Computed values

We ran r²SCAN on BaPbScTaO6 (space group R3m) and found that its volume is 13.8 Å³/atom.

When BaFeO₃ (space group I4/mmm) is calculated with HSE, the formation enthalpy is -1.99 eV atom⁻¹.

We ran r2SCAN+rVV10 on ordered W₀.₅Mo₀.₅O₃ (space group P2₁/m) and found that its modulus of elasticity in shear is 49 GPa and its modulus of elasticity in tension is 122 GPa.

When Sr8Cu4(NO4)(AsO4)7 (space group Pm) is calculated with GGA-PBEsol, the largest atomic magnetic moment is 0.57 Bohr magnetons, the spontaneous magnetization is 0.00 T and the magnetic energy difference ΔE = E_other − E_FM (lowest-energy other order) is -32 meV per magnetic atom.

We ran r2SCAN+rVV10 on Ca₂SnO₄ (calcium orthostannate) (space group Pbam) and found that its formation enthalpy is -2.80 eV atom⁻¹.

When W2SiS6 (space group P2) is calculated with r2SCAN+rVV10, the volume is 22.8 Å³/atom.

We ran r²SCAN on Ca₂MgGeO (space group Imma) and found that its formation enthalpy is -1.54 eV atom⁻¹.

When Ni₉CdInSnN₃ (space group Amm2) is calculated with r²SCAN, the bulk modulus B is 203 GPa.

When ZrSe (space group I4₁md) is calculated with r²SCAN, the magnetization M is 0.00 μB per atom.

When Li₂Mg₂Hg₃Al₂S₉ (space group Cm) is calculated with r2SCAN+rVV10, the volume is 22.1 Å³/atom.

We ran r²SCAN on Th₃Te (space group C2/m) (spin-paired calculation) and found that its formation enthalpy is -0.49 eV atom⁻¹.

When Mo₄N₃ (space group Imm2) is calculated with r2SCAN+rVV10, the magnetization M is 0.00 μB per atom.

We ran r²SCAN on Co₂Pt₃Cd (space group P4/mmm) and found that its bulk modulus B is 197 GPa.

When Lu15IrO24 (space group R-3) is calculated with r²SCAN, the volume is 13.9 Å³/atom.

We ran the study of doping limits (r2SCAN+rVV10, against HSE06's band edges) on ordered GaAs₀.₅P₀.₅ (space group Pmc2₁) and found that its p-type Fermi level limit above E_v is -1.01 eV and its E_C − E_F at the n-type doping limit is -0.06 eV.

We ran r2SCAN+U on a neutral vacancy on the oxygen sublattice (VO) in NiHf(BO₃)₂ (space group P2/c) and found that its ΔM_tot per vacancy is 0.00 Bohr magnetons.

When LiHgCd3InTe2Se4 (space group P-421m) is calculated with r²SCAN, the formation enthalpy is -0.69 eV atom⁻¹.

We ran HSE on CsTbMnS₃ (space group Cmcm) (remark: 4f levels left out) and found that its theoretical bandgap energy is 3.10 eV.

We ran r²SCAN on the (011̄2) face of Sc₄Cu₇Be (space group P3̄m1) and found that its γ_surf is 1.62 J/m².

When ThFeP (space group P63/mmc) is calculated with r²SCAN, the theoretical bandgap energy is 0.00 eV.

We ran HSE on HoPaO₄ (space group I4₁/amd) and found that its volume is 12.6 Å³/atom.

When LaYTiO5 (space group P21/m) is calculated with HSE, the theoretical bandgap energy is 5.14 eV.

When LaCo4B (space group P6/mmm) (compare: mixture) is calculated with RPBE against the same mixture relaxed again, the RPBE reaction energy for formation from the competing phases is 38 meV/atom.

We ran r²SCAN on Ba₂BiO₂(AsO₄) (space group Cmc2₁) and found that its volume is 18.9 Å³/atom.